Computed values

At the r2SCAN+rVV10 level, LiThSb2 in P4/nmm, tetragonal shows a magnetization M of 0.00 μB per atom.